We ran r²SCAN on TiAgZnGa [Pmmm] and found that its ρ is 7.669 g/cm³, its ⟨d_NN⟩ is 2.718 angstrom, its a-axis lattice constant is 3.642 angstrom, its b is 4.035 angstrom, its c is 4.286 angstrom and its average nearest-neighbor distance at the 12-coordinate Ag site is 2.824 angstrom. Experiment gives SnO2 (tetragonal, P42/mnm) a density of 6.85 g/cm³ (298 K). When SnO2 [P21/c] is calculated with HSE, the ρ is 6.923 g/cm³, the ⟨d_NN⟩ is 2.046 angstrom, the a-axis lattice constant is 7.606 angstrom, the b is 5.016 angstrom, the β (conventional cell) is 123.0 ° and the average nearest-neighbor distance at the 4-coordinate Sn site is 2.059 angstrom. We ran r²SCAN on ZnInGaTe4 [I-4] and found that its ρ is 5.552 g/cm³, its ⟨d_NN⟩ is 2.672 angstrom, its a-axis lattice constant is 6.100 angstrom, its c is 12.22 angstrom and its average nearest-neighbor distance at the 3-coordinate Te site is 2.709 angstrom. We ran HSE on Ca2PdO4 [Cmmm] and found that its ρ is 4.189 g/cm³, its ⟨d_NN⟩ is 2.117 angstrom, its a-axis lattice constant is 6.803 angstrom, its b is 9.182 angstrom, its c is 3.181 angstrom and its average nearest-neighbor distance at the 6-coordinate Ca site is 2.341 angstrom. We ran r²SCAN on intermetallic CaZn2Al2 [P4/nmm] and found that its ρ is 3.887 g/cm³, its ⟨d_NN⟩ is 2.669 angstrom, its a-axis lattice constant is 4.159 angstrom, its c is 11.11 angstrom and its d_avg (Zn site to first-shell neighbours) is 2.571 angstrom. We ran r²SCAN on KCsMg2As2 [P4mm] and found that its ρ is 3.470 g/cm³, its ⟨d_NN⟩ is 2.994 angstrom, its a-axis lattice constant is 4.582 angstrom, its c is 8.442 angstrom and its average nearest-neighbor distance at the 9-coordinate Cs site is 3.772 angstrom. We ran r²SCAN on Ga2Al2AsN3 [P3m1] and found that its ρ is 4.540 g/cm³, its ⟨d_NN⟩ is 1.974 angstrom, its a-axis lattice constant is 3.074 angstrom, its c is 13.87 angstrom and its average nearest-neighbor distance at the 4-coordinate N site is 1.898 angstrom. We ran r²SCAN on ordered Si0.5Sn0.5 [P6_3mc] and found that its ρ is 4.480 g/cm³, its ⟨d_NN⟩ is 2.601 angstrom, its a-axis lattice constant is 4.247 angstrom, its c is 13.94 angstrom and its average nearest-neighbor distance at the 4-coordinate Sn site is 2.605 angstrom. When Cd3BeN2O [P4/mmm] is calculated with r²SCAN, the ρ is 7.109 g/cm³, the ⟨d_NN⟩ is 1.978 angstrom, the a-axis lattice constant is 3.375 angstrom, the c is 8.001 angstrom and the d_avg (Cd site to first-shell neighbours) is 2.385 angstrom. When intermetallic Ti6Ru2ZnCd3 [I4mm] is calculated with GGA-PBEsol, the ρ is 7.607 g/cm³, the ⟨d_NN⟩ is 2.720 angstrom, the a-axis lattice constant is 4.345 angstrom, the c is 20.62 angstrom, the average distance from Zn to its 8 nearest neighbors is 2.798 angstrom and the average distance from Cd to its 8 nearest neighbors is 2.865 angstrom. When the barium tungsten fluoride BaWF6 [Fm-3m] (+1% uniaxial strain along [001]) is calculated with r²SCAN, the ρ is 3.794 g/cm³, the ⟨d_NN⟩ is 2.043 angstrom, the shortest Ba–neighbor distance in the first coordination shell is 2.585 angstrom, the maximum distance from Ba to its first-shell neighbors is 2.633 angstrom and the average lateral strain is -0.079 %. We ran r²SCAN on intermetallic Au3In4 [Cmmm] and found that its ρ is 10.72 g/cm³, its ⟨d_NN⟩ is 2.791 angstrom, its a-axis lattice constant is 6.493 angstrom, its b is 11.10 angstrom, its c is 4.516 angstrom and its average nearest-neighbor distance at the 12-coordinate Au site is 3.279 angstrom. When Sc4As3Se [Cmmm] is calculated with r²SCAN, the ρ is 4.905 g/cm³, the ⟨d_NN⟩ is 2.714 angstrom, the a-axis lattice constant is 7.745 angstrom, the b is 10.93 angstrom, the c is 3.866 angstrom and the average nearest-neighbor distance at the 6-coordinate As site is 2.722 angstrom. When Be4TeO3 [P-43m] is calculated with r²SCAN, the ρ is 4.210 g/cm³, the ⟨d_NN⟩ is 1.863 angstrom, the a-axis lattice constant is 4.371 angstrom, the average distance from Te to its 4 nearest neighbors is 2.169 angstrom and the average distance from O to its 4 nearest neighbors is 1.819 angstrom. When TeS2 [P4_12_12] is calculated with r²SCAN, the ρ is 3.810 g/cm³, the ⟨d_NN⟩ is 2.388 angstrom, the a-axis lattice constant is 6.121 angstrom, the c is 8.920 angstrom and the average nearest-neighbor distance at the 2-coordinate S site is 2.538 angstrom. When the palladium indium antimonide PdInSb [P4/nmm] is calculated with r²SCAN, the ρ is 8.347 g/cm³, the ⟨d_NN⟩ is 2.809 angstrom, the a-axis lattice constant is 4.603 angstrom, the c is 6.442 angstrom and the average nearest-neighbor distance at the 8-coordinate Pd site is 2.809 angstrom. We ran r²SCAN on Zr2Zn2Sn [Cmmm] and found that its ρ is 7.617 g/cm³, its ⟨d_NN⟩ is 2.680 angstrom, its a-axis lattice constant is 4.296 angstrom, its b is 13.39 angstrom, its c is 3.273 angstrom and its average nearest-neighbor distance at the 13-coordinate Zr site is 3.061 angstrom. We ran r²SCAN on intermetallic Ag5Pt [Cmmm] and found that its ρ is 12.08 g/cm³, its ⟨d_NN⟩ is 2.854 angstrom, its a-axis lattice constant is 4.092 angstrom, its b is 12.15 angstrom, its c is 4.063 angstrom and its average nearest-neighbor distance at the 12-coordinate Ag site is 2.878 angstrom. When Ga2Al3N5 [R3m] is calculated with r²SCAN, the ρ is 4.462 g/cm³, the ⟨d_NN⟩ is 1.903 angstrom, the a-axis lattice constant is 3.126 angstrom, the c is 38.31 angstrom and the average nearest-neighbor distance at the 4-coordinate N site is 1.915 angstrom. When intermetallic SrZn2 [Cmmm] is calculated with r²SCAN (remark: doubtful: the cell's symmetry or starting geometry may have kept it from a lower structure), the ρ is 4.834 g/cm³, the ⟨d_NN⟩ is 2.853 angstrom, the a-axis lattice constant is 4.493 angstrom, the b is 7.820 angstrom, the c is 4.270 angstrom and the average nearest-neighbor distance at the 4-coordinate Zn site is 2.791 angstrom. We ran r²SCAN on intermetallic In3Sc2Os [P4/mmm] and found that its ρ is 7.806 g/cm³, its ⟨d_NN⟩ is 2.969 angstrom, its a-axis lattice constant is 3.194 angstrom, its c is 13.03 angstrom and its average nearest-neighbor distance at the 12-coordinate In site is 3.325 angstrom. When intermetallic CaHfTiPt2 [I-4m2] is calculated with r²SCAN, the ρ is 10.18 g/cm³, the ⟨d_NN⟩ is 2.780 angstrom, the a-axis lattice constant is 4.475 angstrom, the c is 10.70 angstrom and the average nearest-neighbor distance at the 4-coordinate Hf site is 2.618 angstrom. We ran r²SCAN on Mn4Pd3Fe [P4/mmm] and found that its ρ is 8.463 g/cm³, its ⟨d_NN⟩ is 2.655 angstrom, its a-axis lattice constant is 3.013 angstrom, its c is 12.86 angstrom and its average nearest-neighbor distance at the 8-coordinate Fe site is 2.622 angstrom. When intermetallic TiAuAl [Immm] is calculated with r²SCAN, the ρ is 9.296 g/cm³, the ⟨d_NN⟩ is 2.623 angstrom, the a-axis lattice constant is 4.395 angstrom, the b is 5.611 angstrom, the c is 7.876 angstrom and the shortest interatomic distance involving Au is 2.543 angstrom.